First-principles data

crystal  case  method  remark  relative free energy ΔG of the adduct INT3 at 25 °C with the separated reactants as reference [kJ/mol]  ΔG(separated reactants → product complex) at 25 °C [kJ/mol]
aqueous reaction of water with the SiO2 model cluster Si(OH)F2-OSiH3 that breaks the Si–O bond  in neat water with 4 additional explicit waters, associative route  DLPNO-CCSD(T)/CBS//B3LYP-D4 plus ωB97M-V/SMD solvation  this method missed its lab check  50.6  26.6